DFT results

Task: estimate the transition-state theory on r²SCAN+rVV10 result for tetrakis(dimethylamido)hafnium adsorbed on a full inhibitor layer of benzoic acid (bound by PhCOOH + NH2* → C7H5O2* + NH3; 4.3 per nm²), less one molecule per cell, on a-Si$_3$N$_4$ surface bearing 4.3 NH$_2$ groups and 4.3 NH groups per nm² (1.16 nm² surface unit cell) (remark: not checked against measurements; one patch of a glass that a learned potential made; the slab has a lower form; with estimated vibrations).
Answer: base-10 logarithm of the rate constant for desorption of the intact molecule in s⁻¹ at 150 °C 11.8